With rev-vdW-DF2, we obtain for the elementary step H₂O* → OH* + H* at the Ni/Si-terminated (111) surface of NiSi a breaking O-H bond distance at the TS of 1.25 Å, a modulus of the imaginary harmonic frequency of the transition structure on a rigid slab of 1305 cm^-1, a transition-state net Bader charge of the adsorbate of -0.41 e and an E_ZPE(TS) − E_ZPE(IS) of -0.16 eV.

Calculations on gaseous Rh(CO)(NO)⁺ (doublet, cation of: carbonyl(nitrosyl)rhodium) with ωB97M-V//ωB97X-D3(BJ) yield an electronic energy of the quartet relative to the doublet of 0.48 eV.

Calculations on the reaction 1/2 Cl2(g) → Cl(surface) on (2×2)-O/Ru(0001) (1/4 ML O, hcp) with an additional 11.9 Cl nm⁻² adsorbed (surface unit cell of 1.01 nm²) with r2SCAN+rVV10 (remark: this method missed its lab check; a rebuilt layer, which a real surface needn't reach) yield a mean ΔE_rxn from zero up to this coverage of -1.45 eV and a mean reaction energy between 7.9 nm⁻² and this coverage of -0.17 eV.

With RPBE//r2SCAN+rVV10, we obtain for the etch step (*Ge)(*Si)SiF2 + HF(g) + H2O(g) → (*Si)SiF3 + *GeH + H2O(g) (HF breaking the Si-Ge back bond, with H2O as the proton's relay; once the site has reacted with 1 HF) on H-terminated Si₀.₅Ge₀.₅(100)-(2×1) surface with one H per dimer atom (Si centre initially coordinated by F at 1.60 and 1.60 Å, Si at 2.35 Å and Ge at 2.38 Å, 1.22 nm² supercell) (remark: not checked against measurements; one random arrangement of the alloy) a ΔEco-ads of the two molecules prior to reaction (negative means binding) of -0.22 eV, a reaction energy from the separated reactants to the separated products of -0.52 eV, a reaction energy from the separated reactants to the adsorbed products, before desorption of -0.21 eV and a desorption energy of the gaseous reaction product of -0.31 eV.